Computed values

According to r2SCAN+SOC, Cd$_{Li}$ in LiNi$_{2}$P$_{2}$ (I4/mmm) (1 of 5 replaced) has an electronic density of states near the Fermi level (within about 0.4 eV) of 0.477 states/eV per atom. At the MS-B86bl level, MgNi$_{3}$ (P$\bar{4}$m2) shows an electronic density of states near the Fermi level (within about 0.4 eV) of 1.086 states/eV per atom. According to r2SCAN+SOC, Ag$_{In}$ (11-fold site) in Pd$_{2}$In$_{3}$ (P$\bar{3}$m1) (1 of 27 replaced) has an electronic density of states near the Fermi level (within about 0.4 eV) of 0.258 states/eV per atom. At the LDA level, neutral Co$_{Ge}$ in Co$_{6}$BGe$_{2}$ (P$\bar{6}$2m) (periodic cell with 27 atoms) shows an electronic density of states near the Fermi level (within about 0.4 eV) of 1.285 states/eV per atom, a spin polarisation in the vicinity of the Fermi level of -48.18 %, a net spin magnetisation per cell of 18.12 μB and a highest spin moment of any atom of 1.457 μB. According to LDA, a neutral Si interstitial in Zr2PdSi2 (P4/mbm) (40-atom cell) has an electronic density of states near the Fermi level (within about 0.4 eV) of 0.384 states/eV per atom. At the LDA level, Cu$_{3}$Al (P6$_{3}$/mmc) shows an electronic density of states near the Fermi level (within about 0.4 eV) of 0.302 states/eV per atom. At the r²SCAN level, La$_{5}$CoSn (P4/mmm) shows an electronic density of states near the Fermi level (within about 0.4 eV) of 1.116 states/eV per atom. At the r²SCAN level, Ru$_{6}$TaMo$_{5}$Ni$_{4}$ (Fmm2) shows an electronic density of states near the Fermi level (within about 0.4 eV) of 0.807 states/eV per atom and a formation energy referenced to the P4mm phases of Ru$_{3}$Mo$_{3}$Ni$_{2}$ and Ru$_{3}$Ta$_{3}$Ni$_{2}$ of -6.187 meV atom⁻¹.